Within LAK on r²SCAN geometries, antimony-doped CdTe (F-43m) with a dopant concentration of 9.0×10²⁰ atoms/cm³ (6.25% of the tellurium replaced) (periodically arranged neutral impurities, cell dimensions from r2SCAN+rVV10 for the undoped crystal, no spin-orbit interaction) (remark: the same calculation in HSE06 missed its lab check) is found to have an absorption-edge blueshift of 0.193 eV.
carbon-doped InSb (F-43m) with a dopant concentration of 9.0×10²⁰ atoms/cm³ (6.25% of the antimony replaced) (periodically arranged neutral impurities, cell dimensions from r2SCAN+rVV10 for the undoped crystal, no spin-orbit interaction) was studied in TASK on r²SCAN geometries (remark: the same calculation in HSE06 missed its lab check), where its rigid-band blue shift of the absorption edge of the undoped host at the same hole density equals 0.624 eV, its hole optical mass from rigid-band filling of the pure host to the same carrier concentration equals 0.387 m_e and its bare plasma frequency ωp of the pristine host under rigid-band p-type doping to the same carrier density equals 1.79 eV.
ZnTe (F-43m) with P on 6.25% of the Te sites (1.1×10²¹ cm⁻³) (periodic array of neutral dopants, at the undoped r2SCAN+rVV10 lattice, no spin-orbit coupling) was studied in r²SCAN (remark: the same calculation in HSE06 missed its lab check), where its absorption-edge blueshift equals 0.387 eV, its hole optical effective mass equals 0.557 m_e and its unscreened free-carrier plasma energy equals 1.66 eV.
Within TASK on r²SCAN geometries, iodine-doped ZnSe (F-43m) with a dopant concentration of 3.4×10²⁰ atoms/cm³ (1.56% of the selenium replaced) (non-SOC calculation, ordered array of neutral impurities, host at its undoped r2SCAN lattice constants) (remark: the same calculation in HSE06 missed its lab check) is found to have an optical bandgap increase with EF raised rigidly in the undoped host bands to give the same electron count of 0.845 eV, an electron optical mass (pristine host, rigid-band model, same carrier concentration) of 0.321 m_e and a bare plasma energy for the same number of electrons in the rigid bands of the undoped host of 1.22 eV.
crystalline GaSb (F-43m) containing 6.25 Si_Sb impurities per hundred Sb sites (1.1×10²¹ cm⁻³) (periodically arranged neutral impurities, cell dimensions from r2SCAN+rVV10 for the undoped crystal, no spin-orbit interaction) was studied in TASK on r²SCAN geometries (remark: the same calculation in HSE06 missed its lab check), where its absorption-edge blueshift equals 0.746 eV, its hole optical effective mass equals 0.338 m_e and its unscreened free-carrier plasma energy equals 2.12 eV.
hexagonal wurtzite CdSe (P6₃mc) containing 4.9×10²⁰ Cl per cm³ on Se sites, 2.78% of them (periodically arranged neutral impurities, cell dimensions from r2SCAN+rVV10 for the undoped crystal, no spin-orbit interaction) was studied in LAK on r²SCAN geometries (remark: the same calculation in HSE06 missed its lab check), where its optical bandgap increase with EF raised rigidly in the undoped host bands to give the same electron count equals 1.159 eV, its electron optical mass (pristine host, rigid-band model, same carrier concentration) equals 0.337 m_e and its bare plasma energy for the same number of electrons in the rigid bands of the undoped host equals 1.41 eV.
crystalline GaAs (F-43m) containing 6.25 Hg_Ga impurities per hundred Ga sites (1.4×10²¹ cm⁻³) (non-SOC calculation, ordered array of neutral impurities, host at its undoped r2SCAN lattice constants) was studied in LAK on r²SCAN geometries (remark: the same calculation in HSE06 missed its lab check), where its absorption-edge blueshift equals 0.390 eV.
Within LAK on r²SCAN geometries, cadmium-doped germanium (Fd-3m) with a substitutional dopant concentration of 6.8×10²⁰ cm⁻³ (1.56 at.%) (periodic neutral impurities, r2SCAN lattice of the undoped host, spin-orbit coupling neglected, conduction band minimum taken at the L point) (remark: the same calculation in HSE06 missed its lab check) is found to have a rigid-band blue shift of the absorption edge of the undoped host at the same hole density of 0.877 eV, a hole optical mass from rigid-band filling of the pure host to the same carrier concentration of 0.327 m_e and a bare plasma frequency ωp of the pristine host under rigid-band p-type doping to the same carrier density of 2.40 eV.
Within LAK on r²SCAN geometries, GaAs (F-43m) with Hg on 1.56% of the Ga sites (3.4×10²⁰ cm⁻³) (periodic array of neutral dopants, at the undoped r2SCAN lattice, no spin-orbit coupling) (remark: the same calculation in HSE06 missed its lab check) is found to have a rigid-band blue shift of the absorption edge of the undoped host at the same hole density of 0.281 eV, a hole optical mass from rigid-band filling of the pure host to the same carrier concentration of 0.410 m_e and a bare plasma frequency ωp of the pristine host under rigid-band p-type doping to the same carrier density of 1.07 eV.
Within r²SCAN, GaSb (F-43m) with S on 3.12% of the Sb sites (5.5×10²⁰ cm⁻³) (periodic array of neutral dopants, at the undoped r2SCAN+rVV10 lattice, no spin-orbit coupling) (remark: the same calculation in HSE06 missed its lab check) is found to have an optical bandgap increase with EF raised rigidly in the undoped host bands to give the same electron count of 0.592 eV, an electron optical mass (pristine host, rigid-band model, same carrier concentration) of 0.171 m_e and a bare plasma energy for the same number of electrons in the rigid bands of the undoped host of 2.11 eV.
CdS:I (wurtzite, P63mc) with I_S on 6.25% of the S sublattice, 1.2×10²¹ cm⁻³ (periodically arranged neutral impurities, cell dimensions from r2SCAN+rVV10 for the undoped crystal, no spin-orbit interaction) was studied in r²SCAN (remark: the same calculation in HSE06 missed its lab check), where its optical bandgap increase with EF raised rigidly in the undoped host bands to give the same electron count equals 1.576 eV, its electron optical mass (pristine host, rigid-band model, same carrier concentration) equals 0.508 m_e and its bare plasma energy for the same number of electrons in the rigid bands of the undoped host equals 1.84 eV.
Within r²SCAN, the R3m phase of InGaZnO4 with hafnium impurities occupying 4% of the indium lattice sites (4.9×10²⁰ per cm³) (layered crystal, Ga and Zn never sharing a layer, neutral dopant supercell, cell not relaxed after doping (undoped r2SCAN lattice), 3m site, no spin-orbit) (remark: the same calculation in HSE06 missed its lab check; another form is close in energy, and other methods may prefer it) is found to have an optical bandgap increase with EF raised rigidly in the undoped host bands to give the same electron count of 0.794 eV, an electron optical mass (pristine host, rigid-band model, same carrier concentration) of 0.354 m_e and a bare plasma energy for the same number of electrons in the rigid bands of the undoped host of 1.38 eV.
GaAlAs2 (space group P-4m2) with 12.5% of the Al atoms replaced by Mg (1.4×10²¹ cm⁻³) (non-SOC calculation, ordered alloy host at its undoped r2SCAN lattice constants, periodic neutral impurity array) was studied in r²SCAN (remark: the same calculation in HSE06 missed its lab check), where its rigid-band blue shift of the absorption edge of the undoped host at the same hole density equals 0.392 eV, its hole optical mass from rigid-band filling of the pure host to the same carrier concentration equals 0.510 m_e and its bare plasma frequency ωp of the pristine host under rigid-band p-type doping to the same carrier density equals 1.92 eV.
InGaZnO4 (R3m) with Ta on 6.25% of the Zn sites (7.7×10²⁰ cm⁻³) (crystal with Ga and Zn in separate layers, periodic array of neutral dopants, at the undoped r2SCAN lattice, site symmetry m, no spin-orbit coupling) was studied in TASK on r²SCAN geometries (remark: the same calculation in HSE06 missed its lab check), where its optical bandgap increase with EF raised rigidly in the undoped host bands to give the same electron count equals 1.667 eV, its electron optical mass (pristine host, rigid-band model, same carrier concentration) equals 0.609 m_e and its bare plasma energy for the same number of electrons in the rigid bands of the undoped host equals 2.28 eV.
GaAlAs2 (P-4m2) with a substitutional Be concentration of 3.4×10²⁰/cm³ (3.12% of Ga lattice sites) (non-SOC calculation, ordered alloy host at its undoped r2SCAN lattice constants, periodic neutral impurity array) was studied in r²SCAN (remark: the same calculation in HSE06 missed its lab check), where its absorption-edge blueshift equals 0.168 eV, its hole optical effective mass equals 0.473 m_e and its unscreened free-carrier plasma energy equals 0.998 eV.
Within TASK on r²SCAN geometries, Zn2SnO4 (P4122) with Cl on 6.25% of the O sites (3.1×10²¹ cm⁻³) (periodic array of neutral dopants, site beside 3 Zn and 1 Sn, at the undoped r2SCAN lattice, no spin-orbit coupling) (remark: the same calculation in HSE06 missed its lab check) is found to have an optical bandgap increase with EF raised rigidly in the undoped host bands to give the same electron count of 1.800 eV, an electron optical mass (pristine host, rigid-band model, same carrier concentration) of 0.619 m_e and a bare plasma energy for the same number of electrons in the rigid bands of the undoped host of 2.62 eV.
crystalline InAs (F-43m) containing 6.25 Hg_In impurities per hundred In sites (1.1×10²¹ cm⁻³) (periodically arranged neutral impurities, cell dimensions from r2SCAN+rVV10 for the undoped crystal, no spin-orbit interaction) was studied in LAK on r²SCAN geometries (remark: the same calculation in HSE06 missed its lab check), where its rigid-band blue shift of the absorption edge of the undoped host at the same hole density equals 0.534 eV, its hole optical mass from rigid-band filling of the pure host to the same carrier concentration equals 0.516 m_e and its bare plasma frequency ωp of the pristine host under rigid-band p-type doping to the same carrier density equals 1.72 eV.
calcium-doped GaSb (F-43m) with a dopant concentration of 5.5×10²⁰ atoms/cm³ (3.12% of the gallium replaced) (dopants neutral and periodically arranged, cell fixed at undoped r2SCAN+rVV10, Wyckoff site symmetry 3m, no SOC) was studied in TASK on r²SCAN geometries (remark: the same calculation in HSE06 missed its lab check; another form is close in energy, and other methods may prefer it), where its absorption-edge blueshift equals 0.445 eV, its hole optical effective mass equals 0.342 m_e and its unscreened free-carrier plasma energy equals 1.49 eV.
Within r²SCAN, vanadium-doped germanium (Fd-3m) with a substitutional dopant concentration of 6.8×10²⁰ cm⁻³ (1.56 at.%) (periodic neutral impurities, r2SCAN lattice of the undoped host, spin-orbit coupling neglected, conduction band minimum taken at the L point) (remark: the same calculation in HSE06 missed its lab check) is found to have a rigid-band blue shift of the absorption edge of the undoped host at the same hole density of 0.637 eV, a hole optical mass from rigid-band filling of the pure host to the same carrier concentration of 0.287 m_e and a bare plasma frequency ωp of the pristine host under rigid-band p-type doping to the same carrier density of 1.81 eV.
CdTe (F-43m) with Na on 6.25% of the Cd sites (9.0×10²⁰ cm⁻³) (periodic array of neutral dopants, at the undoped r2SCAN+rVV10 lattice, no spin-orbit coupling) was studied in TASK on r²SCAN geometries (remark: the same calculation in HSE06 missed its lab check), where its absorption-edge blueshift equals 0.484 eV, its hole optical effective mass equals 0.726 m_e and its unscreened free-carrier plasma energy equals 1.31 eV.
Zn2SnO4 (P4122) with 6.25% of the Zn sites occupied by Ce (1.5×10²¹ cm⁻³) (periodically repeated neutral dopants, site with 4 O neighbors and point symmetry 2, r2SCAN lattice constants of the pristine host, no SOC) was studied in HSE06 on r²SCAN geometries (remark: this method missed its lab check), where its optical bandgap increase with EF raised rigidly in the undoped host bands to give the same electron count equals 1.384 eV, its electron optical mass (pristine host, rigid-band model, same carrier concentration) equals 0.454 m_e and its bare plasma energy for the same number of electrons in the rigid bands of the undoped host equals 2.17 eV.
Within r²SCAN, Zn2SnO4 (P4122) with 12.5% of the Sn sites occupied by W (1.5×10²¹ cm⁻³) (non-SOC calculation, ordered array of neutral impurities, host at its undoped r2SCAN lattice constants) (remark: the same calculation in HSE06 missed its lab check; dopant states pin the Fermi level, so the carrier count is an estimate) is found to have an optical bandgap increase with EF raised rigidly in the undoped host bands to give the same electron count of 0.583 eV, an electron optical mass (pristine host, rigid-band model, same carrier concentration) of 0.333 m_e and a bare plasma energy for the same number of electrons in the rigid bands of the undoped host of 1.13 eV.
Within r²SCAN, Ge (Fd-3m) with Mg on 0.781% of the Ge sites (3.4×10²⁰ cm⁻³) (periodic array of neutral dopants, at the undoped r2SCAN lattice, no spin-orbit coupling, conduction band edge taken at L) (remark: the same calculation in HSE06 missed its lab check) is found to have a rigid-band blue shift of the absorption edge of the undoped host at the same hole density of 0.637 eV, a hole optical mass from rigid-band filling of the pure host to the same carrier concentration of 0.287 m_e and a bare plasma frequency ωp of the pristine host under rigid-band p-type doping to the same carrier density of 1.81 eV.
mercury-doped InP (F-43m) with a dopant concentration of 6.1×10²⁰ atoms/cm³ (3.12% of the indium replaced) (periodically arranged neutral impurities, cell dimensions from r2SCAN+rVV10 for the undoped crystal, no spin-orbit interaction) was studied in TASK on r²SCAN geometries (remark: the same calculation in HSE06 missed its lab check), where its rigid-band blue shift of the absorption edge of the undoped host at the same hole density equals 0.329 eV, its hole optical mass from rigid-band filling of the pure host to the same carrier concentration equals 0.497 m_e and its bare plasma frequency ωp of the pristine host under rigid-band p-type doping to the same carrier density equals 1.30 eV.